Simulation summary

r²SCAN gives Cs2TaSBr5 in I4mm, No. 107 (remark: doubtful) an average electron effective mass of 1.47 m_0.